Sn2PbAu2Mg (R3m), germanium substituting for tin (3-fold site), 25% Ge | PBEsol | lattice constant a 4.540 Å | lattice constant c 23.89 Å | mean distance from the doped site to its 3 nearest neighbours 2.743 Å | change in volume per atom -2.351 %
Ti4Si3Ge (P2/m), neutral Ti vacancy (site 1 of 2), 32-atom cell, from the pure elements | MACE-MPA-0 (machine-learned potential) (remark: doubtful) | formation energy 1.27 eV